Simulation summary

Compound, Space group, Theory, Result
Cu2CdSiSe3S, Cm, HSE06 hybrid DFT, "electronic permittivity 6.75; lowest optical vibration at Γ 52 cm⁻¹; highest vibration at Γ, with the longitudinal shift 500 cm⁻¹"
CaNdAlO4, I4mm, HSE06 hybrid DFT, "electronic permittivity 3.76; lowest optical vibration at Γ 139 cm⁻¹; highest vibration at Γ, with the longitudinal shift 815 cm⁻¹"
Ba2CoO3, Immm, "HSE06, on the structure from r²SCAN+rVV10", electronic permittivity 4.30
Ba3W2O9, R-3c, r²SCANh, "electronic permittivity 3.78; lowest optical vibration at Γ 58 cm⁻¹; highest vibration at Γ, with the longitudinal shift 884 cm⁻¹"
CsGaS3, P21/c, r2SCAN meta-GGA, "electronic permittivity 3.70; lowest optical vibration at Γ 23 cm⁻¹; highest vibration at Γ, with the longitudinal shift 492 cm⁻¹; mean frequency of the polar vibrations 44 cm⁻¹"
ordered GaSe0.75S0.25, P63mc, r2SCAN meta-GGA, electronic permittivity 6.54
AgIn3Sb2Te2, P-4m2, HSEsol, "electronic permittivity 11.37; lowest optical vibration at Γ 35 cm⁻¹; highest vibration at Γ, with the longitudinal shift 195 cm⁻¹"
Cd3BeSe4, I-42m, r2SCAN meta-GGA, "electronic permittivity 6.34; lowest optical vibration at Γ 50 cm⁻¹; highest vibration at Γ, with the longitudinal shift 461 cm⁻¹; mean frequency of the polar vibrations 146 cm⁻¹"